Nb5ZrN6 in P-6m2, O at the N position (site 1 of 3), 1 in 24
functional: PBEsol
energy of substitution: -1.06 eV

MgSeO4 in I-4, Nb substituting for Se, 1 in 8
functional: PBEsol
energy of substitution: -3.88 eV

BeZnSi2P4 in I-4, Sb substituting for Zn, 1 in 4
functional: PBEsol
energy of substitution: 3.30 eV

Sn6Sb2TeSe3 in P-1, Cl at the Se position (site 2 of 2), 1 in 9
functional: PET-MAD-S 1.6 (machine-learned potential)
energy of substitution: -0.74 eV